formula & space group & system & theory & workfunction [eV] & experimental value \\
\hline
ordered W$_{0.75}$Mo$_{0.25}$Si$_{2}$ & Cmmm & (010)-oriented surface, thickness t = 11.8 Å & DFT-PBE & 4.47 & - \\
C3 Ta2 Ti1 & Immm & (010)-oriented surface, thickness t = 8.9 Å & DFT-PBE & 3.62 & - \\
SiC (carborundum) & R3m & (11$\bar{2}$0)-oriented surface, thickness t = 7.7 Å & DFT-PBEsol & 4.90 & SiC (hexagonal (listed as wurtzite), P63mc): work function 4.4 eV \\
Ge1 Sn1 V1 & Fdd2 & (010)-oriented surface, thickness t = 11.2 Å & DFT-PBE & 4.24 & - \\